Computed values

compound & space group & case & functional & result \\
\hline
LaPtAlSi2 & I4mm & (100) surface, 10.9 Å film & DFT-PBEsol & work function Φ 3.88 eV \\
monoclinic SiSSe & C2/m, no. 12 & substitutional As on the S site (AsS), 10% As & evGW@r2SCAN & calculated widest band gap in the vicinity of the Fermi level 2.724 eV; calculated energy gap between occupied and unoccupied states 2.724 eV \\